Simulation summary

When a (110) thin film of NbPt₄Pd₂ (ca. 11 Å thick, in the ordered crystal's own setting, outermost Pd sites occupied by Au) is calculated with DFT-PBEsol, the density of states within about 0.2 eV of the Fermi level is 0.682 states/eV per atom.
When a neutral B interstitial in YTi₃Pd₁₂ [P4/mmm, No. 123] (32-atom host supercell, chemical potentials taken from the elemental phases) is calculated with TM (remark: doubtful: it includes the strain energy of another functional's geometry), the formation energy is 0.6 eV.